First-principles data

At the optB86b-vdW on r2SCAN geometries level, Ni hopping between interstitial positions in tantalum metal (Im-3m) (remark: the same calculation in r2SCAN missed its lab check) shows a highest transition-state energy, with the substitutional dopant as the zero of energy of 2.61 eV.